Simulation summary

Within LDA, α-ZrSi [Pnma] is found to have an electronic DOS in a window of about ±0.2 eV centered on the Fermi energy of 0.261 states/eV per atom.
Within WC, Pt4Pd [R-3m] is found to have an electronic DOS in a window of about ±0.2 eV centered on the Fermi energy of 1.884 states/eV per atom.
Within PBE, MoPt2-type VNi<sub>2</sub> is found to have an electronic DOS in a window of about ±0.2 eV centered on the Fermi energy of 0.847 states/eV per atom and an average Fermi velocity of 3.527 10⁵ m/s.
Fe2RhCo [Fm-3m] was studied in PBEsol, where its electronic DOS in a window of about ±0.2 eV centered on the Fermi energy equals 0.920 states/eV per atom, its average Fermi velocity equals 2.910 10⁵ m/s, its spin polarisation near the Fermi level equals -70.35 % and its max. atomic spin moment m<sub>s</sub> equals 2.921 μ_B.
Within PBEsol, Ag<sub>2</sub>Cu<sub>2</sub>Al [Immm] (+2.4% biaxial strain in the (100) plane) is found to have an electronic DOS in a window of about ±0.2 eV centered on the Fermi energy of 0.269 states/eV per atom.
Within LDA, HfPt<sub>2</sub>NiSi<sub>4</sub> [Pm] is found to have an electronic DOS in a window of about ±0.2 eV centered on the Fermi energy of 0.426 states/eV per atom.
ordered Mg<sub>0.5</sub>Zn<sub>0.5</sub>Ag<sub>3</sub> [P4/mmm] was studied in r2SCAN, where its electronic DOS in a window of about ±0.2 eV centered on the Fermi energy equals 0.254 states/eV per atom.
RuIrSi<sub>4</sub> [R-3m] (+0.5% biaxial strain in the (0001) plane) was studied in PW91, where its electronic DOS in a window of about ±0.2 eV centered on the Fermi energy equals 0.540 states/eV per atom.
Within PBE+D3(BJ), AgInBi [Imm2] is found to have an electronic DOS in a window of about ±0.2 eV centered on the Fermi energy of 0.437 states/eV per atom and an average Fermi velocity of 9.114 10⁵ m/s.
Within PBEsol, IrNiGe2 [P21/m] is found to have an electronic DOS in a window of about ±0.2 eV centered on the Fermi energy of 0.279 states/eV per atom.
GeSiCSn [R3m] (+1.2% biaxial strain in the (10-10) plane) was studied in PBE, where its electronic DOS in a window of about ±0.2 eV centered on the Fermi energy equals 0.244 states/eV per atom, its E<sub>strain</sub> equals 2.674 meV atom⁻¹ and its mean in-plane stress σ<sub>∥</sub> (positive = tensile) equals 1.908 GPa.
Within r2SCAN+rVV10, PtNiTe<sub>2</sub> [R3m] (+1% biaxial strain in the (0001) plane) is found to have an electronic DOS in a window of about ±0.2 eV centered on the Fermi energy of 0.499 states/eV per atom and an average Fermi velocity of 7.217 10⁵ m/s.
Within PBEsol, ZrVN<sub>2</sub> [P-3m1] (-3% biaxial strain in the (0001) plane) is found to have an electronic DOS in a window of about ±0.2 eV centered on the Fermi energy of 0.599 states/eV per atom, an average Fermi velocity of 3.597 10⁵ m/s, an E<sub>strain</sub> of 25.85 meV atom⁻¹ and a mean in-plane stress σ<sub>∥</sub> (positive = tensile) of -14.53 GPa.
Within PW91, MoN [P-62m] is found to have an electronic DOS in a window of about ±0.2 eV centered on the Fermi energy of 0.874 states/eV per atom.
Within LDA, BeHgF<sub>3</sub> [Pm-3m] is found to have an electronic DOS in a window of about ±0.2 eV centered on the Fermi energy of 0.335 states/eV per atom.
Within PBE, MnCoNi6 [P4/mmm] (-0.5% uniaxial strain along [001]) is found to have an electronic DOS in a window of about ±0.2 eV centered on the Fermi energy of 1.141 states/eV per atom, a spin polarisation near the Fermi level of -64.94 %, a max. atomic spin moment m<sub>s</sub> of 3.284 μ_B, an E<sub>strain</sub> of 0.104 meV atom⁻¹ and a σ<sub>uniaxial</sub> (tensile > 0) of -0.797 GPa.
Within r2SCAN+rVV10, ordered Ge<sub>0.75</sub>Sn<sub>0.25</sub> [P3m1] is found to have an electronic DOS in a window of about ±0.2 eV centered on the Fermi energy of 0.049 states/eV per atom.
SnSbF [P-6m2] (at 8 GPa) was studied in PBEsol, where its electronic DOS in a window of about ±0.2 eV centered on the Fermi energy equals 0.419 states/eV per atom and its average Fermi velocity equals 7.603 10⁵ m/s.
Within RPBE, MoCrSi<sub>2</sub> [P2<sub>1</sub>] is found to have an electronic DOS in a window of about ±0.2 eV centered on the Fermi energy of 0.928 states/eV per atom.
Pt6GeSi2 [P31m] (+0.75% biaxial strain in the (0001) plane) was studied in AM05 (remark: doubtful: the cell's symmetry or starting geometry may have kept it from a lower structure), where its electronic DOS in a window of about ±0.2 eV centered on the Fermi energy equals 0.182 states/eV per atom.
rock-salt YSb was studied in WC, where its electronic DOS in a window of about ±0.2 eV centered on the Fermi energy equals 0.146 states/eV per atom, its polarization-averaged intraband plasma energy equals 2.513 eV and its mean ρ<sub>0</sub> × λ over crystal directions equals 55.86 10⁻¹⁶ Ω m².
Within PBE, Pt2Mo-type MoNi2 [Immm] (-1% biaxial strain in the (001) plane) is found to have an electronic DOS in a window of about ±0.2 eV centered on the Fermi energy of 0.730 states/eV per atom, an average Fermi velocity of 3.727 10⁵ m/s, an E<sub>strain</sub> of 3.883 meV atom⁻¹ and a mean in-plane stress σ<sub>∥</sub> (positive = tensile) of -5.135 GPa.
rock-salt LaP [Fm-3m] (+3% biaxial strain in the (001) plane, other dimensions held) was studied in PBEsol+SOC (remark: doubtful), where its electronic DOS in a window of about ±0.2 eV centered on the Fermi energy equals 0.096 states/eV per atom.
Hf4Al2CN [P-3m1] was studied in WC, where its electronic DOS in a window of about ±0.2 eV centered on the Fermi energy equals 0.353 states/eV per atom.